DFT results

## Cd₂HgPoTe₂(011̄4) slab (P3m1)
r2SCAN+rVV10 results
surface energy per unit area: 0.3 J/m²

## AlFe₂MgN₄(110) slab (I4̄)
r2SCAN results
surface energy per unit area: 1.6 J/m²